- Si(OEt)4 adsorbed on aminated monoclinic HfO2(001), with 3.8 bridging NH2 and 3.8 bridging OH per nm², coverage 0.95 per nm², intact: rev-vdW-DF2//r2SCAN+rVV10 (remark: not checked against measurements; the surface is metastable, as it has a lower form) adsorption energy (negative if bound) -1.06 eV
- aqueous-phase dissociation according to [Cd(C5H7O2)(H2O)5]⁺ ⇄ H⁺ + [Cd(C5H7O2)(OH)(H2O)2] + 2 H2O, ligand, in any protonation state: acetylacetonate: r2SCAN-D4/SMD//B3LYP-D4 with no outer waters and a literature proton hydration energy (remark: the same calculation in ωB97M-V/SMD missed its lab check; the method's mean absolute error on like measurements is 4.0 log units) pKa at 25 °C 8.9